Calculated properties

Hf2ZrSe6 in P-3m1, -3% (0001) biaxial strain by PBE+D3(BJ) => energy difference ΔE with respect to the unstrained lattice 19.06 meV per atom, mean in-plane stress σ_∥ (positive = tensile) -4.162 GPa
ScGaO3 in C2/m, -1.2% (010) biaxial strain by PET-OMat-S (machine-learned potential) => energy difference ΔE with respect to the unstrained lattice 3.046 meV per atom, mean in-plane stress σ_∥ (positive = tensile) -3.366 GPa
Ti2NbVO8 in Pmmm, -2% (100) biaxial strain by SevenNet-0 (machine-learned potential) => energy difference ΔE with respect to the unstrained lattice 7.686 meV per atom, mean in-plane stress σ_∥ (positive = tensile) -5.563 GPa
alpha-Zn3P2, +2% (100) biaxial strain, out-of-plane dimension fixed by DFT (PBEsol) => energy difference ΔE with respect to the unstrained lattice 6.713 meV per atom, mean in-plane stress σ_∥ (positive = tensile) 3.390 GPa
FeCo4 in C2/m, +2% uniaxial strain along [100] by MEAM (force field) => energy difference ΔE with respect to the unstrained lattice 3.894 meV per atom, uniaxial stress (tension positive) 5.329 GPa
clinoenstatite (MgSiO3) in P21/c, uniaxially strained by +3.6% along [100], zero transverse strain by PET-OMat-S (machine-learned potential) => energy difference ΔE with respect to the unstrained lattice 9.334 meV per atom, uniaxial stress (tension positive) 7.535 GPa
Pt3S2Se4 in P3m1, +1.5% biaxial strain in the (0001) plane, other dimensions held by PBE+D3(BJ) => energy difference ΔE with respect to the unstrained lattice 6.898 meV per atom, mean in-plane stress σ_∥ (positive = tensile) 3.708 GPa
WMo2Si6 in C222, +3% (010) biaxial strain by r2SCAN meta-GGA => energy difference ΔE with respect to the unstrained lattice 36.56 meV per atom, mean in-plane stress σ_∥ (positive = tensile) 14.05 GPa
CuIn4 in I4/mmm, +2% uniaxial strain parallel to [001] by DFT (PBE) (remark: doubtful) => energy difference ΔE with respect to the unstrained lattice 0.412 meV per atom
Ta2O5 in Cm, applied [010]–[001] shear of +4.5% by r2SCAN meta-GGA => energy difference ΔE with respect to the unstrained lattice 4.962 meV per atom, tangential stress 2.710 GPa
inverse spinel MgGa2O4 in Imma, +1.5% uniaxial strain parallel to [001] by DFT (PBEsol) => energy difference ΔE with respect to the unstrained lattice 1.182 meV per atom, uniaxial stress (tension positive) 2.663 GPa
CdZnS2 in P3m1, -1.5% (0001) biaxial strain by PET-OMat-S (machine-learned potential) => energy difference ΔE with respect to the unstrained lattice 3.506 meV per atom, mean in-plane stress σ_∥ (positive = tensile) -1.643 GPa
InGaAlP3 in P3m1, +1% (0001) biaxial strain by PET-OMAD-S+D3(BJ) (machine-learned potential) => energy difference ΔE with respect to the unstrained lattice 2.104 meV per atom, mean in-plane stress σ_∥ (positive = tensile) 1.573 GPa
stannite Cu2MnSnS4 in I-42m, +0.75% uniaxial strain along [100] by MACE-MPA-0 (machine-learned potential) => energy difference ΔE with respect to the unstrained lattice 0.115 meV per atom, uniaxial stress (tension positive) 0.239 GPa
vacancy-ordered double perovskite Cs2SnCl6 in Fm-3m, +2% biaxial strain in the (001) plane, other dimensions held by DFT (PBE) => energy difference ΔE with respect to the unstrained lattice 0.975 meV per atom, mean in-plane stress σ_∥ (positive = tensile) 0.339 GPa
HfZrCl8 in P2, applied [100]–[010] shear of +1.5% by SevenNet-0+D3(BJ) (machine-learned potential) => energy difference ΔE with respect to the unstrained lattice 0.184 meV per atom, tangential stress 0.147 GPa
GeSi4C5 in I-4m2, +1.6% biaxial strain in the (001) plane by GFN1-xTB (tight binding) => energy difference ΔE with respect to the unstrained lattice 6.034 meV per atom, mean in-plane stress σ_∥ (positive = tensile) 5.196 GPa
4H-SiC in P63mc, +2.25% (0001) biaxial strain, out-of-plane dimension fixed by PET-OMat-S (machine-learned potential) => energy difference ΔE with respect to the unstrained lattice 18.35 meV per atom, mean in-plane stress σ_∥ (positive = tensile) 11.79 GPa
TaWC2 in P4/mmm, +1.2% biaxial strain in the (001) plane by DFT (PBEsol) (remark: doubtful) => energy difference ΔE with respect to the unstrained lattice 8.080 meV per atom
Al2O3 in R3m, +1.5% (0001) biaxial strain by DFT (PBEsol) => energy difference ΔE with respect to the unstrained lattice 6.734 meV per atom, mean in-plane stress σ_∥ (positive = tensile) 7.647 GPa
CrFeCo4Ge2 in R-3m, -2% (0001) biaxial strain by PET-OMat-S (machine-learned potential) => energy difference ΔE with respect to the unstrained lattice 11.98 meV per atom, mean in-plane stress σ_∥ (positive = tensile) -8.297 GPa
Ta5P6 in P63/mcm, +1% uniaxial strain parallel to [11-20] by PET-OMat-S (machine-learned potential) => energy difference ΔE with respect to the unstrained lattice 0.630 meV per atom, uniaxial stress (tension positive) 1.236 GPa
SnSi in F-43m, -1.5% (111) biaxial strain by GFN1-xTB (tight binding) => energy difference ΔE with respect to the unstrained lattice 4.048 meV per atom, mean in-plane stress σ_∥ (positive = tensile) -1.596 GPa
Pb2ZrTiO6 in I4mm, -1% uniaxial strain parallel to [100] by DFT (PBE) => energy difference ΔE with respect to the unstrained lattice 0.311 meV per atom, uniaxial stress (tension positive) -0.843 GPa